{"compound": "Si-H-terminated α-cristobalite SiO₂(101) (4.9 groups/nm²)", "system": "reaction BuSH → SBu* + H* (by S-H scission, opening one of the surface's Si-O bonds; BuSH = butanethiol), 1.63 nm² of surface per supercell", "method": "r2SCAN+rVV10", "remark": "this method missed its lab check on barriers", "Ea from the adsorbed state [eV]": 1.74, "ΔE‡ relative to the separated reactants [eV]": 1.32}
{"compound": "Si(100)-(2×1), with one H on each dimer atom", "system": "etch step (*Ge)2(*GeH)SiF + HF(g) + H2O(g) → (*Ge)2SiF2 + *GeH2 + H2O(g) (HF breaking the Si-Ge dimer bond, with H2O as the proton's relay; Ge in place of three of the site's Si neighbours), 1.18 nm² cell", "method": "RPBE//r2SCAN+rVV10", "remark": "r2SCAN+rVV10 missed its lab check on barriers; a higher saddle may lie on the way; a lower path may exist; the saddle covers only a later part of the step", "intrinsic activation energy (relative to the adsorbed reactant) [eV]": 1.26, "saddle-point energy relative to the separated reactants [eV]": 0.98}